[HSE06@PBE] ordered InSe₀.₅S₀.₅, free-standing 2D crystal, bilayer, 180° twist, Se on top of In: theoretical band gap = 1.84 eV